Simulation summary

[DFT-PBE] Ga5Pd (I4/mcm), neutral Pd vacancy, 24-atom host supercell (remark: doubtful): density of states within about 0.4 eV of the Fermi level = 0.308 states/eV per atom
[DFT-PBE] Al6NiRh2Ru3 (C2/m): density of states within about 0.4 eV of the Fermi level = 0.256 states/eV per atom
[DFT (LDA)] CoAg (P-6m2): density of states within about 0.4 eV of the Fermi level = 1.192 states/eV per atom, spin polarisation near the Fermi level = -74.15 %, largest spin moment on one atom = 1.669 μB
[DFT-PBEsol] Al2CuIr (Pmmm), substitutional Si impurity at the Al site, doped with 25% silicon and biaxially strained by -3% in the (100) plane: density of states within about 0.4 eV of the Fermi level = 0.360 states/eV per atom